{"formula": "lanthanum copper gallium germanide La₂Cu₃Ga₄Ge", "sg": "No. 115", "xc": "DFT (r2SCAN)", "average QTAIM charge of La [e]": 1.50, "average QTAIM charge of Cu [e]": -0.53, "average QTAIM charge of Ga [e]": -0.20, "average QTAIM charge of Ge [e]": -0.60}
{"formula": "barium palladium oxide Ba₄Pd₃O₉", "sg": "No. 1", "xc": "DFT (r2SCAN)", "average QTAIM charge of Ba [e]": 1.58, "average QTAIM charge of Pd [e]": 1.18, "average QTAIM charge of O [e]": -1.10}
{"formula": "yttrium rhodium boride Y₂Rh₆B", "sg": "No. 225", "xc": "DFT (r2SCAN)", "average QTAIM charge of Y [e]": 1.70, "average QTAIM charge of Rh [e]": -0.58, "average QTAIM charge of B [e]": 0.08}
{"formula": "Sr4Ti3IrO12", "sg": "P4/m", "xc": "DFT (r2SCAN)", "average QTAIM charge of Sr [e]": 1.63, "average QTAIM charge of Ti [e]": 2.31, "average QTAIM charge of Ir [e]": 1.84, "average QTAIM charge of O [e]": -1.28}
{"formula": "intermetallic V₆W₅Ru", "sg": "No. 71", "xc": "DFT (r2SCAN)", "average QTAIM charge of V [e]": 0.80, "average QTAIM charge of W [e]": -0.70, "average QTAIM charge of Ru [e]": -1.29}
{"formula": "La₃Nb₂N₅Se₂", "sg": "No. 139", "xc": "DFT (r2SCAN)", "average QTAIM charge of La [e]": 1.93, "average QTAIM charge of Nb [e]": 2.41, "average QTAIM charge of N [e]": -1.64, "average QTAIM charge of Se [e]": -1.21}
{"formula": "Li3YSc2Se6", "sg": "C2/m", "xc": "DFT (r2SCAN)", "average QTAIM charge of Li [e]": 0.91, "average QTAIM charge of Y [e]": 1.95, "average QTAIM charge of Sc [e]": 1.82, "average QTAIM charge of Se [e]": -1.39}
{"formula": "intermetallic Ti₃CoNi₂", "sg": "No. 164", "xc": "DFT (r2SCAN)", "average QTAIM charge of Ti [e]": 1.30, "average QTAIM charge of Co [e]": -1.28, "average QTAIM charge of Ni [e]": -1.31}
{"formula": "TiTa₆C₃S₆", "sg": "No. 12", "xc": "DFT (r2SCAN)", "average QTAIM charge of Ti [e]": 1.59, "average QTAIM charge of Ta [e]": 1.85, "average QTAIM charge of C [e]": -2.05, "average QTAIM charge of S [e]": -1.09}
{"formula": "C3H8Cl5N2NaO2Os", "sg": "P-1", "xc": "r²SCAN+rVV10", "average QTAIM charge of Cl [e]": -0.53}
{"formula": "lanthanum tin arsenide La₅Sn₃As", "sg": "No. 193", "xc": "DFT (r2SCAN)", "average QTAIM charge of La [e]": 1.42, "average QTAIM charge of Sn [e]": -1.83, "average QTAIM charge of As [e]": -1.61}
{"formula": "intermetallic ScAu₄In", "sg": "No. 12", "xc": "DFT (r2SCAN)", "average QTAIM charge of Sc [e]": 1.71, "average QTAIM charge of Au [e]": -0.63, "average QTAIM charge of In [e]": 0.83}
{"formula": "lithium manganese sulfide Li₂MnS₂", "sg": "No. 72", "xc": "DFT (r2SCAN)", "average QTAIM charge of Li [e]": 0.90, "average QTAIM charge of Mn [e]": 1.09, "average QTAIM charge of S [e]": -1.44}
{"formula": "intermetallic Ca₂PtZn₇", "sg": "No. 115", "xc": "DFT (r2SCAN)", "average QTAIM charge of Ca [e]": 1.40, "average QTAIM charge of Pt [e]": -1.18, "average QTAIM charge of Zn [e]": -0.23}
{"formula": "C₂₂H₂₆O₆S", "sg": "No. 38", "xc": "r²SCAN+rVV10", "average QTAIM charge of C [e]": 0.00, "average QTAIM charge of H [e]": 0.18, "average QTAIM charge of O [e]": -1.23, "average QTAIM charge of S [e]": 2.66}
{"formula": "La2RuCu", "sg": "Fm-3m", "xc": "DFT (r2SCAN)", "average QTAIM charge of La [e]": 1.21, "average QTAIM charge of Ru [e]": -1.58, "average QTAIM charge of Cu [e]": -0.83}
{"formula": "Li2Cu2ZrS4", "sg": "C2/m", "xc": "DFT (r2SCAN)", "average QTAIM charge of Li [e]": 0.91, "average QTAIM charge of Cu [e]": 0.46, "average QTAIM charge of Zr [e]": 2.13, "average QTAIM charge of S [e]": -1.21}
{"formula": "C₁₈H₁₆ClNO", "sg": "No. 4", "xc": "r²SCAN+rVV10", "average QTAIM charge of C [e]": 0.04, "average QTAIM charge of H [e]": 0.06, "average QTAIM charge of O [e]": -0.74, "average QTAIM charge of N [e]": -0.57, "average QTAIM charge of Cl [e]": -0.26}
{"formula": "intermetallic Sc₂ZrAl₂", "sg": "No. 63", "xc": "DFT (r2SCAN)", "average QTAIM charge of Sc [e]": 1.21, "average QTAIM charge of Zr [e]": 0.12, "average QTAIM charge of Al [e]": -1.26}
{"formula": "ordered RhIn₀.₂₅Ga₀.₇₅", "sg": "No. 139", "xc": "DFT (r2SCAN)", "average QTAIM charge of Rh [e]": -0.67, "average QTAIM charge of In [e]": 0.76, "average QTAIM charge of Ga [e]": 0.63}
{"formula": "Bi2MnRhO8", "sg": "Cmmm", "xc": "DFT (r2SCAN)", "average QTAIM charge of Bi [e]": 2.46, "average QTAIM charge of Mn [e]": 1.98, "average QTAIM charge of Rh [e]": 1.51, "average QTAIM charge of O [e]": -1.05}
{"formula": "Cr(SO₄)₂", "sg": "No. 12", "xc": "r²SCAN+U+rVV10", "average QTAIM charge of Cr [e]": 2.06, "average QTAIM charge of S [e]": 4.02, "average QTAIM charge of O [e]": -1.26}
{"formula": "Ba3SrAl8", "sg": "R3m", "xc": "DFT (r2SCAN)", "average QTAIM charge of Ba [e]": 0.97, "average QTAIM charge of Sr [e]": 1.24, "average QTAIM charge of Al [e]": -0.52}
{"formula": "Ni2AuAl", "sg": "Pmmn", "xc": "DFT (r2SCAN)", "average QTAIM charge of Ni [e]": -0.33, "average QTAIM charge of Au [e]": -1.24, "average QTAIM charge of Al [e]": 1.91}